First-principles data

We ran HSEsol on N3H12KSn4F12 (P1) and found that its calculated energy band gap is 4.64 eV. We ran evGW0 on ordered RuSe1.5S0.5 (P2_1) and found that its calculated energy band gap is 0.83 eV. When AcBiO2Te (Cmcm) is calculated with DFT-HSE06, the calculated energy band gap is 1.69 eV. When W2Y4CaO12 (C2/m) is calculated with G0W0 with spin-orbit coupling, the calculated energy band gap is 3.31 eV.